Simulation summary

We ran DFT (r2SCAN) on scheelite-type rubidium pertechnetate and found that its density is 3.66 g/cm³ and its cohesive energy is 4.91 eV/atom.